compound  space group  theory  remark  magnetic moment [μB per atom]  measured
tetragonal TbTh2Si2  P4/mbm  r²SCAN  4f moments left out  0.0  -
hexagonal Hf2Ni3Si  P63/mmc  r²SCAN  -  0.0  -
monoclinic Ag2HgSiTe2S2  C2  r²SCAN  -  0.0  -
MgAu2SnS4  P2  r²SCAN  -  0.0  -
monoclinic Bi5Ir2O12  C2/m  GGA-PBEsol  -  0.0  -
Cd3BeS4  I-42m  r²SCAN  -  0.0  -
Ta8CN7  Fm-3m  r²SCAN  -  0.0  -
tetragonal beryllium selenate (BeSeO4)  I-4  r²SCAN  -  0.0  -
monoclinic Fe7Ni3  C2/m  r²SCAN  -  2.2  Fe0.7Ni0.3 (alloy, fcc, Fm-3m): saturation moment per atom 1.16 μB (powder, 5 K, 5 μm single-crystal particles, magnetization curve extrapolation)
Sb2AsS2  C2/m  rev-vdW-DF2  -  0.0  -
triclinic Ba13Nb14O42  P-1  HSE  -  0.1  -
monoclinic Ca3AlN3  P21/c  r²SCAN  -  0.0  -
tetragonal lithium scandate (LiScO2)  I41/amd  r²SCAN  -  0.0  -
tetragonal SrIr2GaSi  P4/nmm  r²SCAN  -  0.0  -
K2AuBi  Cmcm  r²SCAN  -  0.0  -
orthorhombic LaCoAl4  Pmma  r²SCAN  -  0.0  -